First-principles data

Within AM05, Fe5CoSi2 (space group P-4m2) is found to have a ΔEf of -0.42 eV per atom. Sn3Mg4GeSb8 (space group P1) was studied in DFT (r2SCAN), where its ΔEf equals -0.18 eV per atom.